Calculated properties

* gaseous BCl(NH2)⁺, singlet, cation of: amidochloroboron: ωB97X-D3(BJ) Hirshfeld charge of the boron atom 0.48 e, Hirshfeld charge of the chlorine atom 0.25 e, Hirshfeld charge of the amido ligand 0.27 e